Computed values

When In₃N₅Y₂ in I4/mmm is calculated with PET-OMat-S (machine-learned potential), the elastic constant C44 is 110.4 GPa, the Poisson's ratio (Hill average) is 0.235, the longitudinal speed of sound in a polycrystal is 6.252 km/s, the transverse speed of sound in a polycrystal is 3.680 km/s and the elastic Debye temperature is 506.3 K.